First-principles data

## CsTlNaYCl$_{6}$ in F-43m
PET-OMAD-S (machine-learned potential) results
remark: without LO-TO splitting
ω$_{max}$(Γ): 291 cm⁻¹

## LaMnTiSn$_{2}$ in I-4m2
r2SCAN results
remark: doubtful; without LO-TO splitting
ω$_{max}$(Γ): 240 cm⁻¹

## HgAlSbSe in R3m
vdW-DF-cx results
remark: without LO-TO splitting
ω$_{max}$(Γ): 338 cm⁻¹

## C$_{18}$H$_{12}$N$_{2}$Se$_{2}$ in P-1
r2SCAN+D3(BJ) results
remark: doubtful: it relaxed to a cell whose proportions differ from the given one's by over 8%; without LO-TO splitting
ω$_{max}$(Γ): 3318 cm⁻¹